At the r2SCAN meta-GGA level, an O vacancy with added N near the interface of amorphous SiO2 on amorphous InGaZnO4 (model 2) (0.5 Å into the amorphous SiO2 from interface 2) (remark: one site in one model; shallow levels aren't counted; includes a wider rearrangement of the stack) shows a stable charge with the Fermi level at the VBM of amorphous InGaZnO4 of 3 e and a stable charge with the Fermi level at the CBM of amorphous InGaZnO4 of -1 e.
According to HISS, a single oxygen vacancy with an added NH unit near the amorphous Al2O3/amorphous InGaZnO4 heterointerface (6.4 angstroms inside the InGaZnO4 (amorphous) from interface 1) (remark: one site in one model; shallow levels aren't counted; the passivant doesn't stay bonded at the defect; includes a wider rearrangement of the stack) has a stable charge with the Fermi level at the VBM of amorphous InGaZnO4 of 4 e and a stable charge with the Fermi level at the CBM of amorphous InGaZnO4 of 0.00 e.